1. LaYPd4(1 0 0) surface in F-43m: the study of adsorption in HSE06+D4 (starting from r2SCAN's structures) energy change on hydrogen adsorption using the HSE06 hybrid functional with Grimme's D4 dispersion -0.92 eV
2. barium diselenide in C2/c: HSE06 calculated E_gap 1.6 eV